First-principles data

rock-salt ZnO, Ge atom occupying a Zn lattice site, on 1 of 16 sublattice sites by HSE06 -> computed HOMO-LUMO energy gap ΔEHL 1.059 eV
Y3O in P6_322, hexagonal by r2SCAN+D3(BJ) -> electronic DOS in a window of about ±0.4 eV centered on the Fermi energy 1.091 states/eV per atom
RuRhPt6 in P4/mmm, neutral C interstitial, 32-atom cell, from the pure elements by HSE06 (remark: doubtful: it includes the strain energy of another functional's geometry) -> formation energy 1.22 eV
Hf3VAl2C2 in P3m1, trigonal, (11-20) slab, film thickness 6.3 Å by SG4 -> vacuum work function 3.22 eV
TaW5Pt2 in P-4m2, tetragonal by r2SCAN -> cell volume per atom 16.0 Å3/atom
L12 TiPt3 by LDA (VWN) -> electronic DOS in a window of about ±0.4 eV centered on the Fermi energy 0.811 states/eV per atom
GeSi2 in P21/m, (010) surface, 7.8 Å film, hydrogen-capped by HSE06 -> ionization energy 5.00 eV
Hf3NbMo2N6 in R3, rhombohedral by AM05 -> electronic DOS in a window of about ±0.4 eV centered on the Fermi energy 0.284 states/eV per atom
NbWSe2Te2 in Cm, Bi substituting for Se (site 1 of 4), 12.5% Bi by HSE06 (remark: doubtful: the cells may differ in a second way, such as a distortion that only some of them made, so their differences needn't come from the stated change) -> electronic DOS in a window of about ±0.4 eV centered on the Fermi energy 0.295 states/eV per atom
Mg2HfPt3 in P-3m1, trigonal, (10-10) slab, film thickness 11.8 Å by HSE06 -> computed E_gap 0.00 eV
Cu5Al in P-62m, hexagonal, (10-10) slab, film thickness 3.8 Å by HSE06 -> electronic DOS in a window of about ±0.2 eV centered on the Fermi energy 0.262 states/eV per atom
Zn2Cr3O8 in C2/m, monoclinic, (100) slab, film thickness 14.2 Å by HSE06 -> largest local magnetic moment (spin contribution) 1.883 μ_B
YB4 in P4/mbm, tetragonal by EV93 -> electronic DOS in a window of about ±0.4 eV centered on the Fermi energy 0.116 states/eV per atom
ordered In0.8Ga0.2Te in Immm, orthorhombic, (010) slab, film thickness 12.3 Å by HSE12s -> vacuum work function 4.47 eV
Hf5Ru4In in P4/mmm, tetragonal, (110) slab, film thickness 9.0 Å by HISS -> vacuum work function 4.43 eV
PrNi2Ge2 in I4/mmm, tetragonal, Sr atom occupying a Pr lattice site, on 1 of 5 sublattice sites by PBEsol -> length of lattice vector a 4.104 Å, unit-cell parameter c 9.699 Å, average bond length at the dopant site (18 nearest neighbors) 3.233 Å, ΔV/V (per-atom volumes) 1.122 %
BaRhCu2 in R-3m, rhombohedral by PBEsol -> lowest zone-center optical phonon frequency (negative if imaginary) 50.40 cm-1
CsCdAs, (100) film, about 9 Å thick (on the ordered crystal's own axes), with Bi for the outermost As by HISS -> computed Eg^dir 0.747 eV
Pt3NiAl5 in P3m1 by MS-B86bl -> electronic DOS in a window of about ±0.2 eV centered on the Fermi energy 0.484 states/eV per atom
HfZrTaSi6 in P2, monoclinic, neutral missing Zr atom, supercell of 36 atoms by r2SCAN -> mean outward displacement of first-shell atoms from the defect site -0.060 Å, maximum host-atom displacement 0.150 Å
ZrTi2NbN4 in P4mm, tetragonal, Sn atom occupying a Ti lattice site (site 1 of 2), on 1 of 8 sublattice sites by HSE12s -> electronic DOS in a window of about ±0.4 eV centered on the Fermi energy 0.325 states/eV per atom
MnNi2S6 in C2/m, sheet, 1 layer by rVV10 -> electron affinity χ 5.66 eV
D022 NbPd3 in I4/mmm, tetragonal, Ag atom occupying a Pd lattice site (site 1 of 2), on 1 of 27 sublattice sites by r2SCAN+D3(BJ)-ATM -> substitutional energy 0.99 eV
chalcopyrite AgAlS2, Sc atom occupying an Al lattice site, x_Sc = 25% by HSE06 -> length of lattice vector a 5.755 Å, unit-cell parameter c 10.71 Å, average bond length at the dopant site (4 nearest neighbors) 2.435 Å, ΔV/V (per-atom volumes) 3.541 %
CsCl-type ScIr, (110) slab, film thickness 6.8 Å by rVV10 -> vacuum work function 4.48 eV
Ba5AuAg4 in P4/mmm, tetragonal, neutral antisite Ba on the Au sublattice, supercell of 40 atoms by BEEF-vdW -> electronic DOS in a window of about ±0.4 eV centered on the Fermi energy 0.844 states/eV per atom
Sc2Hf2Zr in R-3m, rhombohedral by PBEsol -> ΔEf 0.05 eV atom⁻¹
Ba3Fe2InO9 in P-3m1, trigonal by HSE06 -> largest local magnetic moment (spin contribution) 3.423 μ_B
K2SiAsP in Ima2, orthorhombic by r2SCAN -> average electron effective mass 0.78 m0
Mg2Cd5ZnS8 in Cm, monoclinic, neutral antisite Zn on the Cd sublattice (site 1 of 5), supercell of 32 atoms by r2SCAN -> computed largest spacing between adjacent energy levels near the Fermi level 2.204 eV, computed HOMO-LUMO energy gap ΔEHL 2.204 eV
InGa3Al3Sb7 in P1, neutral Ga vacancy (site 2 of 3), 28-atom cell by r2SCAN -> mean outward displacement of first-shell atoms from the defect site -0.295 Å, maximum host-atom displacement 0.440 Å
Y6PdBi2 in P-62m, hexagonal by PET-MAD-S 1.6 (machine-learned potential) (remark: without LO-TO splitting) -> ω_max(Γ) 165 cm-1